DFT results

According to MACE-MPA-0 (machine-learned potential), Ca2Ir3Si in R-3m (remark: without LO-TO splitting) has a highest-frequency Γ mode without LO–TO splitting of 246 1/cm.